At the DFT-r2SCAN level, Y₃Ga₃Ge₂ [Cmcm, No. 63] shows a mean Bader effective charge QB of Y of 1.58 e, a mean Bader effective charge QB of Ga of -0.72 e and a mean Bader effective charge QB of Ge of -1.30 e.

At the r2SCAN+rVV10 level, SbCl3F2 [I4] shows an E_form of -1.5 eV/atom.